First-principles data

compound	symmetry	functional	field gradient Vzz (Fe) [×10²¹ V/m²]	field gradient's asymmetry (Fe)
Ba2FeO6Te	C2/m, no. 12	r²SCAN+U	18.0	0.54